Computed values

PBE+D3(BJ) predicts that SnReS2Se2 [P3m1] has a volume of 20.8 Å³/atom.